[r2SCAN+rVV10] WMo3Te2Se6 [P3m1, trigonal]: mean W on-site force constant = 348 N/m, mean Mo on-site force constant = 320 N/m, mean Te on-site force constant = 182 N/m, mean Se on-site force constant = 186 N/m